Simulation summary

We ran r2SCAN on Eu2Cu(SO4)2(OH)4 [P21/c] and found that its Eu atomic magnetic moment μ(Eu) is 6.13 Bohr magnetons and its Cu atomic magnetic moment μ(Cu) is 0.42 Bohr magnetons. When Li4CrO4 [Cmcm] is calculated with r²SCAN+U, the Cr atomic magnetic moment μ(Cr) is 1.54 Bohr magnetons. When K2CdU2Se6 [C2/m] is calculated with r²SCAN+rVV10, the U atomic magnetic moment μ(U) is 2.03 Bohr magnetons. We ran r2SCAN on Y2Ni15Ir2 [R-3m] and found that its Y atomic magnetic moment μ(Y) is -0.08 Bohr magnetons and its Ir atomic magnetic moment μ(Ir) is 0.59 Bohr magnetons.